Task: estimate the GGA-PBEsol result for cubic GdPtSb [F4̄3m, #216].
Answer: lowest zone-center optical phonon frequency (negative if imaginary) 122.1 cm-1

Task: estimate the GGA-PBE result for trigonal HfTaNbC₃ [P3̄m1, #164] (P3̄m1 site ordering, fraction of unlike pairs = 0%).
Answer: ρ 11.60 g/cc, nearest-neighbor distance averaged over all atoms 2.257 angstrom, unit-cell edge length a 3.208 angstrom and c-axis lattice parameter 15.69 angstrom